Within r2SCAN, Rb2ZrSiO5 (Pnma) is found to have a splitting of the top two valence bands of 0.00 eV.